- adsorbed MoCl4 on silicon-terminated MoSi2(10-11) (hexagonal polymorph): rev-vdW-DF2 (remark: the surface itself rearranges; some starts fell apart, so it may be short-lived) zero-point energy change on adsorption 0.03 eV, net Bader charge on the adsorbate -1.14 e, work function change on adsorption (one adsorbate per 1.07 nm²) 0.34 eV, highest harmonic wavenumber of the adsorbate 344 cm-1